DFT results

Sn2Ge2SeTe3 [Pm] by rSCAN (remark: doubtful: it includes the strain energy of another functional's geometry) -> formation energy from the elements -0.15 eV atom⁻¹
TaWMoP3 [P-6m2] by vdW-DF-cx -> N(E) within ~0.4 eV of E_F 0.407 states/eV per atom
VPtS2Se2 [C2/m], +2% uniaxial strain along [001] by PBE+D3(BJ) -> distance from Pt to its farthest first-shell neighbor 2.556 Å, mean transverse strain ε_trans -0.753 %
Na6SbBi [P-6m2] by r2SCAN -> harmonic mean of the directional hole effective masses 0.217 mₑ, Voigt–Reuss–Hill shear modulus 13.23 GPa, E_Hill 32.53 GPa, single-crystal elastic constant C11 43.93 GPa, single-crystal elastic constant C12 14.25 GPa
Ag₅Cl₂PS₄ [Amm2], -0.8% biaxial strain in the (010) plane by GLLB-SC (remark: doubtful) -> harmonic mean of the directional hole effective masses 1.351 mₑ
aluminum orthoniobate (AlNbO₄) [P4̄m2], at 8 GPa by optB88-vdW (remark: doubtful) -> harmonic mean of the directional hole effective masses 1.087 mₑ
GaNPSb [P3m1] by SevenNet-0 (machine-learned potential) (remark: doubtful: it relaxed to a cell whose proportions differ from the given one's by over 8%) -> compression modulus 42 GPa
MnMoN [Fdd2] by PBE -> magnetization M 0.75 μ_B/atom